Simulation summary

YHf2N3 (P-3m1)
functional: isotropic Eliashberg theory in r²SCAN
isotropic Eliashberg Tc (r2SCAN): 4.4 K